{"formula": "orthorhombic Al4 Pt1 Ru3", "sg": "Pmmm", "xc": "r2SCAN-L", "remark": "doubtful: it includes the strain energy of another functional's geometry", "energy of formation [eV/atom]": -0.82}
{"formula": "trigonal Mg1 Se4 Te2 Zn5", "sg": "P31m", "xc": "r2SCAN", "energy of formation [eV/atom]": -0.84}
{"formula": "tetragonal Bi1 Mg1 Sc1", "sg": "P4/nmm", "xc": "MACE-MPA-0 (machine-learned potential)", "energy of formation [eV/atom]": -0.38}
{"formula": "RuP", "sg": "Pnma", "xc": "SevenNet-0 (machine-learned potential)", "energy of formation [eV/atom]": -0.60}
{"formula": "rhombohedral Cr1 Ta7", "sg": "R-3m", "xc": "SevenNet-l3i5 (machine-learned potential)", "energy of formation [eV/atom]": 0.06}
{"formula": "tetragonal Rh1 Ti8", "sg": "I4/mmm", "xc": "r2SCAN+D3(BJ)", "energy of formation [eV/atom]": -0.15}
{"formula": "Sc6HfZr", "sg": "Pmm2", "xc": "PBEsol", "energy of formation [eV/atom]": 0.01}
{"formula": "orthorhombic Cd2 Mg1 S1 Se2", "sg": "Imm2", "xc": "PET-OMat-S (machine-learned potential)", "energy of formation [eV/atom]": -0.86}
{"formula": "monoclinic Ge5 Si1 Zr6", "sg": "C2", "xc": "MS2", "remark": "doubtful: it includes the strain energy of another functional's geometry", "energy of formation [eV/atom]": -0.90}
{"formula": "rhombohedral Lu1 Na1 Te2", "sg": "R-3m", "xc": "vdW-DF-C09", "energy of formation [eV/atom]": -1.30}
{"formula": "Nb4Ge2BC", "sg": "P312", "xc": "PBEsol", "energy of formation [eV/atom]": -0.62}
{"formula": "Ba4Sn2Bi5", "sg": "P2/m", "xc": "r2SCAN", "energy of formation [eV/atom]": -0.80}
{"formula": "ScPdAs2", "sg": "P4/nmm", "xc": "HSE06", "energy of formation [eV/atom]": -0.89}
{"formula": "C14H12N2S4", "sg": "P-1", "xc": "LDA", "remark": "doubtful: it includes the strain energy of another functional's geometry", "energy of formation [eV/atom]": -0.04}
{"formula": "FeB-type hafnium monosilicide", "xc": "PBEsol", "energy of formation [eV/atom]": -0.90, "lab value": "formation enthalpy -142 kJ/mol, or -0.737 eV/atom (298 K)"}
{"formula": "C16H22Br6F2As2Sn", "sg": "P-1", "xc": "r2SCAN+D3(BJ)", "energy of formation [eV/atom]": -0.31}
{"formula": "orthorhombic Al1 B4 Mn3", "sg": "Pmmm", "xc": "RPA@PBEsol", "remark": "doubtful: it includes the strain energy of another functional's geometry", "energy of formation [eV/atom]": -0.34}
{"formula": "tetragonal Ag3 Cu1 Te8 Tl4", "sg": "P-4", "xc": "LDA", "remark": "doubtful: it includes the strain energy of another functional's geometry", "energy of formation [eV/atom]": -0.04}
{"formula": "orthorhombic C4 Hf5 O1", "sg": "Immm", "xc": "BLYP", "remark": "doubtful: it includes the strain energy of another functional's geometry", "energy of formation [eV/atom]": -1.42}
{"formula": "Sr2Pt3LiBi4", "sg": "P-4m2", "xc": "PET-OMAD-S (machine-learned potential)", "energy of formation [eV/atom]": -0.59}
{"formula": "monoclinic N4 Ti1 W1 Zr2", "sg": "C2/m", "xc": "PBEsol", "energy of formation [eV/atom]": -1.49}
{"formula": "monoclinic Hf1 Se2 Te2 Ti1", "sg": "Cm", "xc": "LDA", "remark": "doubtful: it includes the strain energy of another functional's geometry", "energy of formation [eV/atom]": -1.00}
{"formula": "orthorhombic Hf3 Ti3 V2", "sg": "Immm", "xc": "MACE-MPA-0 (machine-learned potential)", "energy of formation [eV/atom]": 0.14}
{"formula": "orthorhombic Cd1 Pb3 S3 Se1", "sg": "Pmmm", "xc": "PET-MAD-S 1.6 (machine-learned potential)", "energy of formation [eV/atom]": -0.67}
{"formula": "Sc4GaC2Bi", "sg": "P-6m2", "xc": "r2SCAN", "energy of formation [eV/atom]": -0.76}
{"formula": "triclinic S3 Sb1", "sg": "P-1", "xc": "PET-OMat-S (machine-learned potential)", "remark": "doubtful: it includes the strain energy of another functional's geometry", "energy of formation [eV/atom]": -0.03}
{"formula": "cubic silver hexachlororhenate", "sg": "Fm-3m", "xc": "r2SCAN", "energy of formation [eV/atom]": -0.58}
{"formula": "hexagonal antimony selenobromide", "sg": "P63mc", "xc": "RPA@r2SCAN", "energy of formation [eV/atom]": -0.46}
{"formula": "monoclinic Ge3 Si2 Y2", "sg": "C2/m", "xc": "LDA", "remark": "doubtful: it includes the strain energy of another functional's geometry", "energy of formation [eV/atom]": -0.51}
{"formula": "Sr2HfFeO6", "sg": "Fm-3m", "xc": "WC", "remark": "doubtful: it includes the strain energy of another functional's geometry", "energy of formation [eV/atom]": -2.71}
{"formula": "tetragonal Ag1 Co2 Zr2", "sg": "P4/mbm", "xc": "PBEsol", "energy of formation [eV/atom]": -0.27}
{"formula": "trigonal Co1 Ni4 Ru2 Si4", "sg": "P3m1", "xc": "AM05", "remark": "doubtful: it includes the strain energy of another functional's geometry", "energy of formation [eV/atom]": -0.45}